Calculated properties

a-Ga2O3, quenched sample no. 1, free of defects | LAK ΔSCF on r²SCAN geometries (remark: such values missed their lab check; a learned potential made the glass) | change in the mean binding-energy difference O 1s less Ga 2p (relative to crystalline β-Ga2O3): -0.06 eV